DFT results

## α-cristobalite SiO2(101) with 4.9 Q³ silanols/nm², surface O atom (bonded to H and Si, and to Hf of the adsorbate; 0.2 Å above the adsorbate-free surface's top heavy atom) beside intact adsorbed HfCl4, coverage = 0.61/nm2
r2SCAN ΔSCF on r2SCAN+rVV10 geometries results
remark: its lab check passed, but had no case like this
O 1s XPS binding energy referred to the vacuum level of the surface before adsorption and calibrated to a single measured peak: 539.97 eV
E_B(O 1s) − E_B(substrate O 1s): 2.00 eV
ΔBE_initial(O 1s) vs. substrate peak: 1.76 eV
relaxation contribution to the O 1s chemical shift with respect to the substrate peak: 0.24 eV